DFT results

When Si_Ti[0] in TiTaSi4 (#38) (relative to the pure elements, supercell of 30 atoms) is calculated with LDA (remark: doubtful: it includes the strain energy of another functional's geometry), the formation enthalpy is 3.8 eV.
When V_Si[0] in ZrSiC2 (#26) (relative to the pure elements, supercell of 32 atoms) is calculated with PBE, the formation enthalpy is 3.9 eV.
When V_Y[0] in YSc2InN4 (#119) (relative to the pure elements, supercell of 32 atoms) is calculated with PET-OMat-S (machine-learned potential), the formation enthalpy is 8.5 eV.
We ran PBE on a neutral Si vacancy (site 1 of 6) in Si2CGe (P3m1) (36-atom cell, from the pure elements) (remark: doubtful) and found that its formation enthalpy is -1.7 eV.
We ran PBEsol on a neutral Sb-on-Al antisite (next to 1 As and 3 Sb) in Al3AsSb2 (Cm) (30-atom cell, from the pure elements) (remark: doubtful) and found that its formation enthalpy is 1.8 eV.
We ran PBE+D3(BJ) on Se_i[0] in NbSeTe (#156) (relative to the pure elements, supercell of 36 atoms) and found that its formation enthalpy is 1.1 eV.
We ran LDA on Cu_i[0] in gamma-In2Se3 (supercell of 30 atoms, under selenium-rich conditions) (remark: doubtful: it includes the strain energy of another functional's geometry) and found that its formation enthalpy is 0.4 eV.
We ran PBE on a neutral In vacancy (next to 2 Ag and 2 As) in Ag2In2AsBr (Pmn21) (24-atom cell, from the pure elements) (remark: doubtful: it includes the strain energy of another functional's geometry) and found that its formation enthalpy is 0.1 eV.
We ran r2SCAN+rVV10 on V_Si[0] (next to 1 Co and 5 Pt) in CoPt3Si4 (#6) (relative to the pure elements, supercell of 32 atoms) (remark: doubtful: it includes the strain energy of another functional's geometry) and found that its formation enthalpy is 2.0 eV.
When a neutral Bi-on-Co antisite in ZrCoBi (F-43m) (24-atom cell, from the pure elements) is calculated with r2SCAN, the formation enthalpy is 7.3 eV.
We ran PBE on a neutral Ta vacancy in M'-YTaO4 (P2/c) (24-atom cell, from the pure elements) and found that its formation enthalpy is 17.2 eV.
We ran r2SCAN on V_Sr[0] in SrAuSi3 (#107) (relative to the pure elements, supercell of 25 atoms) (remark: doubtful) and found that its formation enthalpy is 3.3 eV.
When a neutral W-on-Te antisite (site 1 of 3) in WMoSTe3 (P-3m1) (36-atom cell, from the pure elements) is calculated with PET-OMat-S (machine-learned potential) (remark: doubtful: it includes the strain energy of another functional's geometry), the formation enthalpy is 4.2 eV.
We ran r2SCAN+rVV10 on V_Ge[0] (site 4 of 4) in GeSi3 (#156) (supercell of 48 atoms, under silicon-rich conditions) (remark: doubtful: it includes the strain energy of another functional's geometry) and found that its formation enthalpy is 3.9 eV.
When Li_i[0] in B1 PbTe (supercell of 32 atoms, under lead-rich conditions) is calculated with PET-OMat-S (machine-learned potential), the formation enthalpy is -0.7 eV.
When V_N[0] (next to 3 Al and 1 Ga) in YGaAl2N4 (#156) (relative to the pure elements, supercell of 32 atoms) is calculated with PBE, the formation enthalpy is 4.7 eV.